Calculated properties

α-cristobalite SiO2(101) surface with 4.9 single silanol groups per nm², band of the C-C stretch of CH2 bonded to two C (mixed with the bend of CH bonded to two C and Ir; 2 modes per cell) at the reacting site after the step O-H* + Ir(MeCp)(chd) → O-Ir(chd)* + MeCpH (chd = 1,3-cyclohexadiene), A_cell = 1.6 nm²; r2SCAN+rVV10 (remark: the product may have lower forms); d_avg of the bonds involved in the stretching mode: 1.518 Å; longitudinal Cartesian force constant between the bonded atoms: 18.0 eV/Å²; participation of the named motion in the band: 39 %
alpha-Al2O3 (R-3c), complex formed by a substitutional Zr impurity at the Al site and a substitutional Hf impurity at the Al site (ZrAl–HfAl), charge +1, spin 1/2, about C3 symmetry, nucleus: O with 2 Al at 1.86 to 1.87 Å, 1 Hf at 2.13 Å and 1 Zr at 2.18 Å, 2.18 Å from the atom with the most spin, mean of 3 alike; r2SCAN on HSE06 geometries; ¹⁷O quadrupolar coupling constant C_Q: -2.83 MHz; atomic spin population (Voronoi partitioning): 0.052 electrons
TaC (Fm-3m), unsupported nanowire of diameter 0.6 nm with its axis along [110], made, 8-atom Ta4C4 repeat unit, axial transport at 300 K; RPBE on rescaled r2SCAN geometries (remark: not checked against measurements; gapped, so only thermal carriers conduct and the value is very unsure); Sharvin conductance: 0.357 G₀; conductance per unit cross-section in the ballistic limit: 0.0966 ×10¹⁵ S/m²; ballistic conductance per unit area normalised by its bulk value: 0.0913; fraction of bulk conductivity at the same constant scattering time: 0.0308; fraction of the ballistic conductance carried by the more conductive spin channel: 50 %
non-crystalline Ga-Zn oxide of metal composition Ga:Zn = 1:1, O vacancy holding one H (charge 0; as H on metal; the missing O was bonded to 2 Ga and 1 Zn; nearest metals Ga at 1.9 Å, Ga at 2.0 Å, Zn at 3.4 Å, Ga at 3.7 Å and Ga at 3.7 Å); HSE06 on r2SCAN geometries (remark: not checked against measurements; a learned potential made the glass; this form is never the stable one in HSE06); standard deviation σ of the entire In, Ga and H hyperfine pattern in ESR: 1.8 mT; square root of the second central moment of the full EPR spectrum due to In, Ga and H hyperfine interactions without the nucleus contributing most: 1.3 mT; PR_spin (fraction of cell, ≈160 atoms): 0.031